Simulation summary

With HSE06 on r2SCAN geometries, we obtain for an O atom (bonded to 3 In and 1 Zn; 4.00 Å from the defect) at interstitial H (charge -1; as a hydroxyl; nearest metals In at 2.6 Å, In at 2.6 Å, Ga at 2.7 Å, Ga at 2.8 Å and In at 2.8 Å) in amorphous InGaZnO$_{4}$ with a low mass density of 5.24 g cm⁻³ (remark: such values missed their lab check; a learned potential made the glass; metals trap two of the electrons, and in HSE06 such forms are almost never as stable as charge +1) a nuclear quadrupole coupling constant C_Q of ¹⁷O of -2.86 MHz.